DFT-r2SCAN predicts that an O atom (bonded to 3 In at 2.13 to 2.15 Å) in amorphous In-Zn oxide (In:Zn = 5:1) (defect-free, quenched sample 7) (remark: such values missed their lab check; a learned potential made the glass; the sign means little, as η is near 1) has a ¹⁷O C_Q of 2.64 MHz and an asymmetry η_Q of the quadrupole coupling tensor of 0.97. DFT-r2SCAN predicts that an O atom (bonded to 4 In at 2.17 to 2.40 Å) in In-Ga-Zn oxide (amorphous, 10:1:1 metal atomic ratio) (defect-free, quenched sample 7) (remark: such values missed their lab check; a learned potential made the glass) has a ¹⁷O C_Q of 1.59 MHz and an asymmetry η_Q of the quadrupole coupling tensor of 0.58. DFT-r2SCAN gives an O atom (bonded to 3 Ga; 3.23 Å from the defect) at an O vacancy (charge 0; the missing O was bonded to 2 Ga and 1 Zn; nearest metals Zn at 1.6 Å, Ga at 1.7 Å, Ga at 2.3 Å, Ga at 2.8 Å and Zn at 3.7 Å) in In-Ga-Zn oxide (amorphous, 1:2:1 metal atomic ratio) (remark: such values missed their lab check; a learned potential made the glass) a ¹⁷O C_Q of 3.70 MHz and an asymmetry η_Q of the quadrupole coupling tensor of 0.42. DFT-r2SCAN gives an O atom (bonded to 1 In, 1 Ga and 2 Zn; 3.19 Å from the defect) at an O vacancy holding one H (charge +1; as H on metal; the missing O was bonded to 2 In, 1 Ga and 1 Zn; nearest metals Ga at 1.7 Å, In at 2.2 Å, In at 2.5 Å, Zn at 2.5 Å and Ga at 3.2 Å) in amorphous In-Ga-Zn oxide (In:Ga:Zn = 2:1:3) (remark: such values missed their lab check; a learned potential made the glass) a ¹⁷O C_Q of 1.80 MHz and an asymmetry η_Q of the quadrupole coupling tensor of 0.82. HSE06 on r²SCAN geometries predicts that an O atom (bonded to 2 In and 2 Ga at 1.89 to 2.21 Å) in amorphous In-Ga-Zn oxide (In:Ga:Zn = 3:2:1) (defect-free, quenched sample 6) (remark: such values missed their lab check; a learned potential made the glass) has a ¹⁷O C_Q of 2.14 MHz. LAK on r²SCAN geometries predicts that an O atom (bonded to 3 In; 3.19 Å from the defect) at an O vacancy with one H 3.2 Å away (charge -1; as H on metal; the missing O was bonded to 1 In and 2 Ga; the metals nearest to the vacant site are In at 1.7 Å, Ga at 1.7 Å, Ga at 2.2 Å, Ga at 2.6 Å and Ga at 3.5 Å) in In-Ga-O in the amorphous phase (In:Ga at. ratio 1:1) (remark: such values missed their lab check; a learned potential made the glass; metals trap two of the electrons, and in HSE06 such forms are almost never as stable as charge +1; includes a lasting rearrangement of the glass) has a ¹⁷O C_Q of 5.26 MHz. HSE06 on r²SCAN geometries predicts that an O atom (bonded to 1 In and 2 Ga; 3.36 Å from the defect) at an O vacancy (charge +2; the missing O was bonded to 2 In, 1 Ga and 1 Zn; nearest metals In at 2.3 Å, In at 2.6 Å, Zn at 2.7 Å, Ga at 2.7 Å and In at 3.4 Å) in In-Ga-Zn oxide (amorphous, 2:3:1 metal atomic ratio) (remark: such values missed their lab check; a learned potential made the glass) has a ¹⁷O C_Q of 6.09 MHz. DFT-r2SCAN predicts that an O atom (bonded to 3 Ga; 2.79 Å from the defect) (the higher in coupling of 2 such) at an O vacancy with two H 3.4 and 5.8 Å away (charge +2; as one H on metal and a hydroxyl; the missing O was bonded to 2 Ga and 1 Zn; the metals nearest to the vacant site are Ga at 1.7 Å, Ga at 2.0 Å, Zn at 2.2 Å, Ga at 3.3 Å and Zn at 3.4 Å) in Ga-Zn-O in the amorphous phase (Ga:Zn at. ratio 2:1) (remark: such values missed their lab check; a learned potential made the glass; includes a lasting rearrangement of the glass) has a ¹⁷O C_Q of 6.43 MHz and an asymmetry η_Q of the quadrupole coupling tensor of 0.07. DFT-r2SCAN predicts that an O atom (bonded to 1 In and 3 Ga; to 2 In and 2 Ga without the defect; 2.50 Å from the defect) at an O vacancy (charge +2; the missing O was bonded to 1 In and 2 Ga; nearest metals In at 2.3 Å, Ga at 2.5 Å, Ga at 2.9 Å, Ga at 3.1 Å and Ga at 3.3 Å) in amorphous In-Ga oxide (In:Ga = 1:5) (remark: such values missed their lab check; a learned potential made the glass; includes a lasting rearrangement of the glass) has a ¹⁷O C_Q of 1.93 MHz and an asymmetry η_Q of the quadrupole coupling tensor of 0.60. HSE06 on r²SCAN geometries gives an O atom (bonded to 3 In and 1 Zn; 3.50 Å from the defect) at an O vacancy holding two H (charge +2; as one H on metal and a hydroxyl; the missing O was bonded to 3 In and 1 Zn; nearest metals Zn at 1.8 Å, In at 2.2 Å, In at 2.3 Å, In at 2.8 Å and In at 3.0 Å) in In-Zn-O in the amorphous phase (In:Zn at. ratio 1:1) (remark: such values missed their lab check; a learned potential made the glass) a ¹⁷O C_Q of 3.30 MHz. HSE06 on r²SCAN geometries gives an O atom (bonded to 2 In and 1 Zn; 3.61 Å from the defect) at an O vacancy with one H 2.8 Å away (charge -1; as H on metal; the missing O was bonded to 2 Ga and 2 Zn; the metals nearest to the vacant site are Ga at 1.5 Å, Ga at 1.6 Å, Zn at 2.5 Å, Zn at 2.8 Å and Ga at 3.6 Å) in amorphous InGaZnO4 of low density (5.24 g/cm³) (remark: such values missed their lab check; a learned potential made the glass; metals trap two of the electrons, and in HSE06 such forms are almost never as stable as charge +1) a ¹⁷O C_Q of 3.40 MHz. LAK on r²SCAN geometries gives an O atom (bonded to 1 Ga and 2 Zn; 1.71 Å from the defect) at interstitial H (charge -1; as a hydroxyl; nearest metals Zn at 2.4 Å, Zn at 2.4 Å, Zn at 2.4 Å, Zn at 2.7 Å and Ga at 2.9 Å) in Ga-Zn-O in the amorphous phase (Ga:Zn at. ratio 1:2) (remark: such values missed their lab check; a learned potential made the glass; it may ionize in a larger cell; metals trap two of the electrons, and in HSE06 such forms are almost never as stable as charge +1; includes a lasting rearrangement of the glass) a ¹⁷O C_Q of 2.89 MHz. DFT-r2SCAN predicts that an O atom (bonded to 1 In and 2 Ga at 1.84 to 2.13 Å) in In-Ga-O in the amorphous phase (In:Ga at. ratio 2:1) (defect-free, quenched sample 5) (remark: such values missed their lab check; a learned potential made the glass) has a ¹⁷O C_Q of 5.79 MHz and an asymmetry η_Q of the quadrupole coupling tensor of 0.51. HSE06 on r²SCAN geometries predicts that an O atom (bonded to 3 Zn; 3.80 Å from the defect) at interstitial H (charge -1; as a hydroxyl; nearest metals Zn at 2.2 Å, Zn at 2.5 Å, Zn at 2.6 Å, In at 2.8 Å and In at 2.9 Å) in In-Zn-O in the amorphous phase (In:Zn at. ratio 1:2) (remark: such values missed their lab check; a learned potential made the glass; it may ionize in a larger cell; metals trap two of the electrons, and in HSE06 such forms are almost never as stable as charge +1) has a ¹⁷O C_Q of 3.92 MHz. LAK on r²SCAN geometries gives an O atom (bonded to 1 Ga and 3 Zn; 3.62 Å from the defect) at an O vacancy holding one H (charge +1; as H on metal; the missing O was bonded to 2 Ga and 1 Zn; nearest metals Zn at 1.9 Å, Ga at 2.0 Å, Ga at 3.1 Å, Zn at 3.3 Å and Zn at 3.5 Å) in Ga-Zn-O in the amorphous phase (Ga:Zn at. ratio 1:1) (remark: such values missed their lab check; a learned potential made the glass) a ¹⁷O C_Q of 4.22 MHz. LAK on r²SCAN geometries predicts that an O atom (bonded to 3 In and 1 Zn; 2.98 Å from the defect) at an O vacancy with one H 3.3 Å away (charge -1; as H on metal; the missing O was bonded to 2 In and 2 Zn; the metals nearest to the vacant site are In at 1.6 Å, Zn at 1.8 Å, Zn at 2.0 Å, Zn at 2.3 Å and Zn at 3.6 Å) in In-Ga-Zn oxide (amorphous, 5:1:6 metal atomic ratio) (remark: such values missed their lab check; a learned potential made the glass; it may ionize in a larger cell; metals trap two of the electrons, and in HSE06 such forms are almost never as stable as charge +1) has a ¹⁷O C_Q of 2.48 MHz. HSE06 on r²SCAN geometries gives an O atom (bonded to 1 Ga and 2 Zn at 1.79 to 1.95 Å) in amorphous In-Ga-Zn oxide (In:Ga:Zn = 1:1:4) (defect-free, quenched sample 6) (remark: such values missed their lab check; a learned potential made the glass) a ¹⁷O C_Q of 4.92 MHz. HSE06 on r²SCAN geometries gives an O atom (bonded to 1 Ga and 3 Zn at 1.97 to 2.00 Å) in Ga-Zn-O in the amorphous phase (Ga:Zn at. ratio 1:5) (defect-free, quenched sample 6) (remark: such values missed their lab check; a learned potential made the glass; the sign means little, as η is near 1) a ¹⁷O C_Q of 2.93 MHz. DFT-r2SCAN predicts that an O atom (bonded to 2 In and 2 Zn; 3.56 Å from the defect) at an O vacancy (charge 0; the missing O was bonded to 3 In and 1 Zn; nearest metals Zn at 1.7 Å, In at 2.0 Å, In at 2.2 Å, In at 2.8 Å and Zn at 3.0 Å) in amorphous In-Ga-Zn oxide (In:Ga:Zn = 5:1:3) (remark: such values missed their lab check; a learned potential made the glass; it may ionize in a larger cell) has a ¹⁷O C_Q of 2.41 MHz and an asymmetry η_Q of the quadrupole coupling tensor of 0.52. HSE06 on r²SCAN geometries predicts that an O atom (bonded to 1 In and 3 Zn; 3.10 Å from the defect) at interstitial H (charge -1; as a hydroxyl; nearest metals In at 2.6 Å, In at 2.6 Å, Zn at 2.8 Å, In at 2.9 Å and Zn at 3.1 Å) in In-Ga-Zn oxide (amorphous, 2:1:2 metal atomic ratio) (remark: such values missed their lab check; a learned potential made the glass; it may ionize in a larger cell; metals trap two of the electrons, and in HSE06 such forms are almost never as stable as charge +1) has a ¹⁷O C_Q of 4.29 MHz. DFT-r2SCAN predicts that an O atom (bonded to 3 Ga; 3.78 Å from the defect) at an O vacancy holding one H (charge -1; as H on metal; the missing O was bonded to 3 Ga; nearest metals Ga at 1.5 Å, Ga at 1.7 Å, Ga at 2.0 Å, Ga at 3.1 Å and Ga at 3.3 Å) in amorphous Ga2O3 (remark: such values missed their lab check; a learned potential made the glass; metals trap two of the electrons) has a ¹⁷O C_Q of 6.77 MHz and an asymmetry η_Q of the quadrupole coupling tensor of 0.29. HSE06 on r²SCAN geometries gives an O atom (bonded to 3 In; 3.77 Å from the defect) at an O vacancy holding one H (charge -1; as H on metal; the missing O was bonded to 3 In and 1 Ga; nearest metals In at 2.1 Å, In at 2.2 Å, Ga at 2.5 Å, In at 2.7 Å and In at 3.6 Å) in In-Ga-O in the amorphous phase (In:Ga at. ratio 3:1) (remark: such values missed their lab check; a learned potential made the glass; it may ionize in a larger cell; metals trap two of the electrons, and in HSE06 such forms are almost never as stable as charge +1) a ¹⁷O C_Q of 4.18 MHz. HSE06 on r²SCAN geometries gives an O atom (bonded to 3 Ga; 3.16 Å from the defect) at interstitial H (charge +1; as a hydroxyl; nearest metals Ga at 2.5 Å, Ga at 2.7 Å, Ga at 2.7 Å, In at 2.7 Å and Ga at 3.3 Å) in In-Ga-O in the amorphous phase (In:Ga at. ratio 1:2) (remark: such values missed their lab check; a learned potential made the glass) a ¹⁷O C_Q of 6.71 MHz. HSE06 on r²SCAN geometries predicts that an O atom (bonded to 3 In and 1 Zn; 3.52 Å from the defect) at interstitial H (charge -1; as a hydroxyl; nearest metals Zn at 2.4 Å, In at 2.6 Å, Ga at 2.6 Å, In at 2.7 Å and In at 2.9 Å) in amorphous In-Ga-Zn oxide (In:Ga:Zn = 3:1:1) (remark: such values missed their lab check; a learned potential made the glass; metals trap two of the electrons, and in HSE06 such forms are almost never as stable as charge +1; includes a lasting rearrangement of the glass) has a ¹⁷O C_Q of 1.34 MHz. DFT-r2SCAN predicts that an O atom (bonded to 1 In and 3 Zn; 3.66 Å from the defect) at an O vacancy with one H 3.5 Å away (charge -1; as H on metal; the missing O was bonded to 1 In and 3 Zn; the metals nearest to the vacant site are In at 1.6 Å, Zn at 1.9 Å, Zn at 2.6 Å, Zn at 2.6 Å and Zn at 3.0 Å) in In-Zn-O in the amorphous phase (In:Zn at. ratio 1:5) (remark: such values missed their lab check; a learned potential made the glass; metals trap two of the electrons, and in HSE06 such forms are almost never as stable as charge +1; includes a lasting rearrangement of the glass) has a ¹⁷O C_Q of 3.21 MHz and an asymmetry η_Q of the quadrupole coupling tensor of 0.24. HSE06 on r²SCAN geometries gives an O atom (bonded to 4 In; to 3 In without the defect; 2.72 Å from the defect) at an O vacancy with one H 3.3 Å away (charge -1; as H on metal; the missing O was bonded to 3 In; the metals nearest to the vacant site are In at 1.4 Å, In at 1.9 Å, In at 2.3 Å, In at 3.1 Å and In at 3.8 Å) in amorphous In2O3 (remark: such values missed their lab check; a learned potential made the glass; metals trap two of the electrons, and in HSE06 such forms are almost never as stable as charge +1) a ¹⁷O C_Q of 3.92 MHz. LAK on r²SCAN geometries gives an O atom (bonded to 2 Ga and 1 Zn; 3.36 Å from the defect) at interstitial H (charge -1; as a hydroxyl; nearest metals Ga at 2.5 Å, Zn at 2.5 Å, Zn at 2.6 Å, Ga at 2.7 Å and In at 2.9 Å) in In-Ga-Zn oxide (amorphous, 1:3:2 metal atomic ratio) (remark: such values missed their lab check; a learned potential made the glass; metals trap two of the electrons, and in HSE06 such forms are almost never as stable as charge +1; includes a lasting rearrangement of the glass) a ¹⁷O C_Q of 4.11 MHz. DFT-r2SCAN predicts that an O atom (bonded to 1 Ga and 2 Zn; 1.63 Å from the defect) at an O vacancy with one H 2.5 Å away (charge +1; as H on metal; the missing O was bonded to 3 Ga; the metals nearest to the vacant site are Ga at 1.8 Å, Ga at 2.2 Å, Ga at 2.3 Å, Zn at 2.8 Å and Ga at 3.1 Å) in In-Ga-Zn oxide (amorphous, 1:4:1 metal atomic ratio) (remark: such values missed their lab check; a learned potential made the glass) has a ¹⁷O C_Q of 4.90 MHz and an asymmetry η_Q of the quadrupole coupling tensor of 0.89. LAK on r²SCAN geometries gives an O atom (bonded to 4 Zn; 3.49 Å from the defect) at an O vacancy with one H 2.5 Å away (charge -1; as H on metal; the missing O was bonded to 1 Ga and 2 Zn; the metals nearest to the vacant site are Zn at 1.3 Å, Ga at 1.7 Å, Ga at 2.8 Å, Zn at 2.9 Å and Zn at 3.4 Å) in amorphous In-Ga-Zn oxide (In:Ga:Zn = 1:3:6) (remark: such values missed their lab check; a learned potential made the glass; metals trap two of the electrons, and in HSE06 such forms are almost never as stable as charge +1) a ¹⁷O C_Q of 0.76 MHz. HSE06 on r²SCAN geometries gives an O atom (bonded to 3 Ga; 3.89 Å from the defect) at interstitial H (charge -1; as a hydroxyl; nearest metals Ga at 2.4 Å, Ga at 2.6 Å, Ga at 2.7 Å, Zn at 3.0 Å and Ga at 3.2 Å) in amorphous Ga-Zn oxide (Ga:Zn = 5:1) (remark: such values missed their lab check; a learned potential made the glass; metals trap two of the electrons) a ¹⁷O C_Q of 5.05 MHz. LAK on r²SCAN geometries gives an O atom (bonded to 3 In and 2 Zn; 3.43 Å from the defect) at interstitial H (charge +1; as a hydroxyl; nearest metals Zn at 2.5 Å, In at 2.6 Å, In at 2.6 Å, In at 3.3 Å and Zn at 3.4 Å) in amorphous In-Ga-Zn oxide (In:Ga:Zn = 4:1:1) (remark: such values missed their lab check; a learned potential made the glass) a ¹⁷O C_Q of -1.80 MHz. HSE06 on r²SCAN geometries gives an O atom (bonded to 2 In and 1 Zn; 2.55 Å from the defect) at an O vacancy holding two H (charge 0; as two H on metals; the missing O was bonded to 3 In and 1 Zn; nearest metals In at 2.0 Å, In at 2.1 Å, In at 2.4 Å, Zn at 2.7 Å and In at 3.3 Å) in amorphous In-Zn oxide (In:Zn = 2:1) (remark: such values missed their lab check; a learned potential made the glass) a ¹⁷O C_Q of 5.49 MHz.